Fe2PtNiN (P4/mmm), at 5 GPa | rVV10 | density of states within about 0.2 eV of the Fermi level 0.820 states/eV per atom | spin polarisation near the Fermi level -63.51 % | largest spin moment on one atom 2.465 μB | magnetocrystalline anisotropy (positive for an easy axis) 0.278 meV/atom | magnetocrystalline anisotropy per volume (positive for an easy axis) 3.932 MJ/m³ | orbital moment of the most magnetic element 0.043 μB
Ta2Te8ICl (C2) | r2SCAN0 | calculated band gap 1.4 eV
MgHg2S3 (Cc), -1.2% uniaxial strain along [010] | PBEsol+D3(BJ) | energy relative to the unstrained cell 0.333 meV/atom | uniaxial stress, positive in tension -0.463 GPa
GeSi10C5 (P3m1), at 16 GPa | LAK | density of states within about 0.4 eV of the Fermi level 0.218 states/eV per atom
Ba2AsH (P4/nmm) | r2SCANh | volume 29 Å³ per atom
NaScTe2 (P63/mmc) | DFT-r2SCAN | volume 29 Å³ per atom
Mg2CrN3 (C2/c) | AM05 | density of states within about 0.4 eV of the Fermi level 0.289 states/eV per atom | spin polarisation near the Fermi level 91.79 % | largest spin moment on one atom 1.102 μB
Hg4Se3S (P-1) | MVS | onset of strong absorption (10 per μm) 3.054 eV | refractive index at 589 nm 2.934 | extinction coefficient at 589 nm 0.037 | refractive index at 193 nm 1.557 | extinction coefficient at 193 nm 1.974
K2NaGeOF5 (I4mm), +2.25% biaxial strain in the (110) plane | DFT-HSE06 | electron effective mass 0.54 electron masses
CrSCl (P3m1), at 2 GPa | DFT (LDA) | volume 17 Å³ per atom
Na2La2SbCl5 (I4/mmm) | HSE06+D3(BJ) | calculated band gap 0.5 eV
AuAgPd2In (R3m) | MACE-MPA-0 (machine-learned potential) | volume 18 Å³ per atom
GaBPAs (R3m) | BEEF-vdW | formation energy 0.0 eV per atom
Ta6Pd7 (R-3m), on the lattice of Ta6Ni7 | DFT-HSE06 | calculated band gap 0.0 eV
La4Y2Si3Se3 (C2/m) | DFT-HSE06 | volume 28 Å³ per atom
D022 TaPd3 | r2SCAN-L | density of states within about 0.2 eV of the Fermi level 0.369 states/eV per atom | mean Fermi velocity 5.229 10⁵ m/s
TaNbPt3 (P4mm) | DFT-r2SCAN | calculated band gap 0.0 eV
Al3GaO4 (C2), -2% biaxial strain in the (001) plane | DFT-PBEsol (remark: doubtful) | electron effective mass 0.84 electron masses
YWO4 (Cmmm), +3% biaxial strain in the (010) plane | DFT-r2SCAN | density of states within about 0.2 eV of the Fermi level 0.414 states/eV per atom | energy relative to the unstrained cell 35.31 meV/atom | mean in-plane stress, positive in tension 14.05 GPa
Hg6Zn4Se2TeS7 (Pm) | DFT-r2SCAN | formation energy -0.4 eV per atom
CoInAlSe4 (I-4) | SevenNet-0 (machine-learned potential) (remark: without LO-TO splitting) | highest zone-center phonon 315 cm⁻¹
La5Nb2O12 (C2/m) | MACE-MPA-0 (machine-learned potential) | shear modulus (Hill average) 48.15 GPa | Young's modulus (Hill average) 128.6 GPa | Poisson's ratio (Hill average) 0.335 | longitudinal speed of sound in a polycrystal 5.706 km/s | transverse speed of sound in a polycrystal 2.843 km/s | elastic Debye temperature 379.1 K
C10H8Br2Cl2Sb2Pt (P-1) | rVV10 | formation energy 0.0 eV per atom
RbBeSb (P63/mmc) | PBEsol+D3 | bulk modulus 32 GPa
perovskite iron(II) titanate | DFT-HSE06 (remark: not the ground state) | magnetic moment 0.8 μB per atom
CaLuSi2 (Amm2) | DFT-r2SCAN | density 5.237 g/cm³ | mean distance to the nearest neighbour 2.695 Å | lattice constant a 3.790 Å | lattice constant b 4.315 Å | lattice constant c 10.52 Å | mean distance from the Ca site to its 7 nearest neighbours 3.023 Å
Co3AlS4 (I-42m) | MACE-MPA-0 (machine-learned potential) | shear modulus (Hill average) 19.52 GPa | Young's modulus (Hill average) 53.41 GPa | elastic constant C11 84.89 GPa | elastic constant C12 59.77 GPa | elastic constant C13 57.22 GPa | elastic constant C33 91.09 GPa
MoCo4Pt (F-43m), +2% biaxial strain in the (001) plane | MACE-MPA-0 (machine-learned potential) | energy relative to the unstrained cell 9.920 meV/atom | mean in-plane stress, positive in tension 6.327 GPa
Ga5AlN3As3 (P3m1), on the lattice of In5AlN3As3 | DFT-PBEsol | density of states within about 0.4 eV of the Fermi level 0.194 states/eV per atom
MnWN2 (P63/mmc) | SevenNet-0 (machine-learned potential) | elastic constant C44 87.94 GPa | Poisson's ratio (Hill average) 0.338 | longitudinal speed of sound in a polycrystal 5.771 km/s | transverse speed of sound in a polycrystal 2.856 km/s | elastic Debye temperature 448.0 K
AsCl3 (arsenic trichloride) (R-3), at 6 GPa | G0W0+BSE | refractive index at 589 nm with excitons 2.309
C22Cl14 (C2/m) | r2SCAN+rVV10 | formation energy 0.0 eV per atom